DFT results

| formula | case | functional | remark | change in adsorption energy from the clean surface (positive if weaker) [eV] |
|---|---|---|---|---|
| CH3CH(CH3)OH adsorbed on Mo(110) precovered with 4.5 N(CH3)2 per nm² | 1.12 nm² cell | r2SCAN+rVV10//rev-vdW-DF2 | the same calculation in rev-vdW-DF2 missed its lab check on clean surfaces; it binds differently on the clean surface | 0.82 |
| CH₃CH₂O* on Ru(0001) at an acac precoverage of 2.5 nm⁻² | 1.59 nm² cell, acac: acetylacetonate | rev-vdW-DF2 | this method missed its lab check on clean surfaces; an adsorbed state may be short-lived; the clean surface's cell may differ in width | 0.32 |
| HCOO adsorbed on the (211) face of rhodium after preadsorption of 1.7 C5H4CH3 groups per nm² | slab cell with a surface area of 1.78 nm² | r2SCAN+rVV10//rev-vdW-DF2 | the same calculation in rev-vdW-DF2 missed its lab check on clean surfaces; the layer has a lower arrangement that the search missed; the slab's lower magnetic state isn't used; the clean surface's cell may differ in width | -0.12 |